DFT results

With rVV10, we obtain for trigonal HfZrPtTe6 [P3m1, #156] a near-Fermi-level density of states (DOS, window half-width ≈ 0.4 eV) of 0.312 states/eV per atom.